{"compound": "TeI₂", "space_group": "P4₂/mnm", "system": "at 0.5 GPa", "method": "LDA", "computed minimum direct band gap [eV]": 0.646}
{"compound": "CdHgTi₂", "space_group": "Fm3̄m", "system": "on the lattice of Mn2HgCd", "method": "PBE", "computed VBM–CBM gap [eV]": 0.0}
{"compound": "Ga3Ge", "space_group": "P63/mmc", "method": "PBE", "computed VBM–CBM gap [eV]": 0.0}
{"compound": "luzonite-type InGa₃As₄", "method": "PET-OMAD-S (machine-learned potential)", "E_form [eV/atom]": -0.3}
{"compound": "RhRu", "space_group": "P3̄m1", "method": "PBEsol", "volume [A^3/atom]": 13}
{"compound": "InGaO3", "space_group": "P63/mmc", "method": "PBE", "E_form [eV/atom]": -1.7}
{"compound": "CuAu-ordered Ga2PAs", "space_group": "P-4m2", "method": "r2SCAN+rVV10", "volume [A^3/atom]": 21}
{"compound": "PbCdGeS4", "space_group": "I-4", "method": "PBEsol", "computed minimum direct band gap [eV]": 2.288}
{"compound": "GaAl5N5P", "space_group": "P3m1", "method": "LDA", "computed VBM–CBM gap [eV]": 0.0}
{"compound": "AgW₄", "space_group": "I4/m", "method": "EAM (force field)", "Voigt–Reuss–Hill shear modulus [GPa]": 120.5, "isotropic Young's modulus in the Voigt–Reuss–Hill (VRH) scheme [GPa]": 312.1, "single-crystal elastic constant C11 [GPa]": 403.8, "single-crystal elastic constant C12 [GPa]": 160.0, "single-crystal elastic constant C13 [GPa]": 185.7, "single-crystal elastic constant C33 [GPa]": 418.9}
{"compound": "TiSiO₄", "space_group": "F4̄3m", "method": "LDA", "E_form [eV/atom]": -3.1}
{"compound": "HgCdO₂", "space_group": "P4/mmm", "system": "+2.25% uniaxial strain along [100]", "method": "PBEsol", "c-axis length [Å]": 4.720, "density ρ [g/cm³]": 10.43, "average distance from each atom to its closest neighbor [Å]": 2.360, "minimum distance from Cd to its nearest neighbors [Å]": 2.360, "largest Cd–ligand distance in the first coordination shell [Å]": 2.413, "mean transverse strain ε_trans [%]": -0.865}
{"compound": "cubic double perovskite MoCaBa₂O₆", "method": "SCAN", "average electron effective mass [m0]": 0.89}
{"compound": "ZnCdSe₂", "space_group": "P4̄m2", "method": "Stillinger-Weber (force field)", "single-crystal elastic constant C44 [GPa]": 30.72, "Hill-averaged Poisson ratio": 0.287, "longitudinal wave velocity of the polycrystalline aggregate [km s⁻¹]": 4.216, "S-wave velocity of the polycrystalline material [km s⁻¹]": 2.304, "θD from the mean sound velocity [K]": 261.2}
{"compound": "MoW₃GeSi₇", "space_group": "Amm2", "method": "PET-OMat-S (machine-learned potential)", "Voigt–Reuss–Hill shear modulus [GPa]": 152.7, "isotropic Young's modulus in the Voigt–Reuss–Hill (VRH) scheme [GPa]": 367.2, "Hill-averaged Poisson ratio": 0.202, "longitudinal wave velocity of the polycrystalline aggregate [km s⁻¹]": 6.687, "S-wave velocity of the polycrystalline material [km s⁻¹]": 4.086, "θD from the mean sound velocity [K]": 559.1}
{"compound": "TiHfN", "space_group": "Cmmm", "system": "+1.2% uniaxial strain along [010]", "method": "PBEsol", "electronic density of states near the Fermi level (within about 0.2 eV) [states/eV per atom]": 0.460, "energy relative to the unstrained structure [meV/atom]": 2.331, "tension-positive uniaxial stress [GPa]": 4.489}